Calculations on HgS₆SeZn₆ in R3m, rhombohedral with DFT-HSE06 yield a calculated band gap of 1.91 eV.

Calculations on CSi₃Sn₂ in Imm2, orthorhombic with DFT-HSE06 yield a calculated band gap of 0.00 eV.